First-principles data

With DFT (LDA), we obtain for rutile-phase TiO₂ containing 2 Ca in place of Ti and 2 vacant O sites per 8 formula units (lowest arrangement found, stress-free, space group Amm2, the ideal rutile cell's axes a ≤ b) (remark: the same calculation in PBEsol on the r2SCAN+rVV10 structure missed its lab check; the rutile cell is probably only metastable; the rutile cell is partly reconstructed; its symmetry isn't settled) an optical permittivity along a of 4.95, an optical permittivity along b of 4.95 and an optical permittivity along c of 5.43.